{"compound": "Nb₂InSn", "space_group": "Pm", "method": "r2SCAN", "average volume per atom [Å³/atom]": 21.6}
{"compound": "Hf6FeSb2", "space_group": "P-62m", "method": "r2SCAN", "average volume per atom [Å³/atom]": 20.6}
{"compound": "Hg₂OS", "space_group": "P1", "method": "r2SCAN+rVV10", "average volume per atom [Å³/atom]": 21.5}
{"compound": "HfTa₂N₄H₂", "space_group": "R-3m", "method": "PBEsol", "average volume per atom [Å³/atom]": 9.6}
{"compound": "Mg₂Ga₂PN₅", "space_group": "Pna2₁", "method": "r2SCAN+rVV10", "average volume per atom [Å³/atom]": 11.0}
{"compound": "CaMnSiO4F", "space_group": "P-1", "method": "r2SCAN", "average volume per atom [Å³/atom]": 11.8}
{"compound": "CuGa₃O₅", "space_group": "P4/nmm", "method": "r2SCAN", "average volume per atom [Å³/atom]": 11.2}
{"compound": "LaYFe2Rh2GeSi3", "space_group": "P4mm", "method": "PBEsol", "average volume per atom [Å³/atom]": 16.1}
{"compound": "Ag2Cu2O2(SeO3)", "space_group": "P-1", "method": "r2SCAN+rVV10", "average volume per atom [Å³/atom]": 13.1}
{"compound": "VSbO4Se", "space_group": "P21", "method": "r2SCAN+U+rVV10", "average volume per atom [Å³/atom]": 17.4}
{"compound": "Ac4Ni5Hf4Sn3Sb2F10", "space_group": "P3m1", "method": "HSE06", "average volume per atom [Å³/atom]": 17.5}
{"compound": "Mg₆As", "space_group": "Pmmn", "method": "r2SCAN", "average volume per atom [Å³/atom]": 23.0}
{"compound": "ScIr₂O₇", "space_group": "P2₁/c", "system": "NSP calculation", "method": "r2SCAN+rVV10", "average volume per atom [Å³/atom]": 11.2}
{"compound": "MnSi₂P₄", "space_group": "Cm", "method": "r2SCAN", "average volume per atom [Å³/atom]": 15.8}
{"compound": "HoCoFeCl₇", "space_group": "P-1", "method": "r2SCAN+U+rVV10", "average volume per atom [Å³/atom]": 25.9}
{"compound": "MnFe₆Ga₆", "space_group": "Immm", "method": "r2SCAN", "average volume per atom [Å³/atom]": 13.7}
{"compound": "Gd2UHfO8", "space_group": "Pmm2", "method": "r2SCAN", "average volume per atom [Å³/atom]": 12.4}
{"compound": "HfMn₂Be₃", "space_group": "P6/mmm", "method": "r2SCAN", "average volume per atom [Å³/atom]": 12.3}
{"compound": "ZnGa(CN₂)N", "space_group": "P-42₁m", "method": "r2SCAN+rVV10", "average volume per atom [Å³/atom]": 12.1}
{"compound": "PdGeF6", "space_group": "Fm-3m", "method": "HSE06", "average volume per atom [Å³/atom]": 15.6}
{"compound": "VWCr2", "space_group": "P-3m1", "method": "r2SCAN", "average volume per atom [Å³/atom]": 13.9}
{"compound": "TaAu₂", "space_group": "P6/mmm", "method": "r2SCAN", "average volume per atom [Å³/atom]": 17.1}
{"compound": "Ti₅Co₂NiC₅", "space_group": "Pmma", "method": "PBEsol", "average volume per atom [Å³/atom]": 10.2}
{"compound": "Li₂B₃O₄N", "space_group": "Cmc2₁", "method": "r2SCANh", "average volume per atom [Å³/atom]": 6.6}